Calculated properties

With PBEsol, we obtain for the fcc Rh Σ11 (113)[1-10] symmetric tilt GB with Ni at the boundary (substituting for Rh, 2.78 solute atoms per nm²) (remark: the functionals differ on the solute's moment) a Ni solute magnetic moment of 0.00 Bohr magnetons.